Calculated properties

| Compound | Space group | Functional | Result |
|---|---|---|---|
| Li₂Ni₃TeO₈ | C2/m, No. 12 | r²SCAN+U | Ni–O nearest-neighbor distance 1.87 Å; Te–O nearest-neighbor distance 1.92 Å; Li–O nearest-neighbor distance 1.96 Å |
| (HBr)(Br₂) | P1̄, No. 2 | r²SCAN+rVV10 | H–Br nearest-neighbor distance 1.46 Å; nearest-neighbour Br–Br distance 2.35 Å |
| CaEuAuBi | F4̄3m, No. 216 | r²SCAN+rVV10 | Ca–Bi nearest-neighbor distance 3.30 Å; Eu–Au nearest-neighbor distance 3.30 Å |
| Tm₁₀Mn₁₃C₁₈ | I4̄3m, No. 217 | r²SCAN | nearest-neighbour C–C distance 1.38 Å; Mn–C nearest-neighbor distance 1.87 Å; nearest-neighbour Mn–Mn distance 2.23 Å; Tm–C nearest-neighbor distance 2.44 Å |
| Sr₃AgAl₃Ge₂ | P6̄2m, No. 189 | r²SCAN | Al–Ge nearest-neighbor distance 2.87 Å; Ag–Al nearest-neighbor distance 2.88 Å; Sr–Ag nearest-neighbor distance 3.11 Å |
| CaRh3Sb2 | C2/m | r²SCAN | Rh–Sb nearest-neighbor distance 2.53 Å; Ca–Sb nearest-neighbor distance 3.14 Å |
| RbKSn₂Br₆ | R3, No. 146 | r²SCAN+rVV10 | Sn–Br nearest-neighbor distance 2.78 Å; K–Br nearest-neighbor distance 3.30 Å; Rb–Br nearest-neighbor distance 3.39 Å |
| La2CdO2Se2 | P42/nmc | r²SCAN | La–O nearest-neighbor distance 2.37 Å; Cd–Se nearest-neighbor distance 2.67 Å |
| LiFe₃O₄ | P1̄, No. 2 | r²SCAN+U | Li–O nearest-neighbor distance 2.00 Å; Fe–O nearest-neighbor distance 2.06 Å |
| K₃PbIrO₆ | R3̄c, No. 167 | r²SCAN | Ir–O nearest-neighbor distance 1.96 Å; Pb–O nearest-neighbor distance 2.28 Å; K–O nearest-neighbor distance 2.79 Å |
| LaIn₂Ge | P4mm, No. 99 | r²SCAN | In–Ge nearest-neighbor distance 2.98 Å; La–Ge nearest-neighbor distance 3.19 Å |
| Cs₃Pa₃US₈ | R3̄m, No. 166 | r²SCAN+rVV10 | Pa–S nearest-neighbor distance 2.77 Å; U–S nearest-neighbor distance 2.80 Å; Cs–S nearest-neighbor distance 3.48 Å |
| Sr₃GaSn₃ | C2/m, No. 12 | r²SCAN | Ga–Sn nearest-neighbor distance 2.80 Å; nearest-neighbour Sn–Sn distance 2.95 Å; Sr–Sn nearest-neighbor distance 3.25 Å; Sr–Ga nearest-neighbor distance 3.42 Å |
| SbAs₂ | C2/m, No. 12 | r²SCAN+rVV10 | nearest-neighbour As–As distance 2.44 Å; Sb–As nearest-neighbor distance 2.68 Å |
| Mg₂NiO₄ | Imma, No. 74 | r²SCAN+U | Ni–O nearest-neighbor distance 1.87 Å; Mg–O nearest-neighbor distance 1.90 Å |
| Y2IrPt3Si4 | P-4m2 | r²SCAN | Pt–Si nearest-neighbor distance 2.39 Å; Ir–Si nearest-neighbor distance 2.46 Å; Y–Si nearest-neighbor distance 3.12 Å |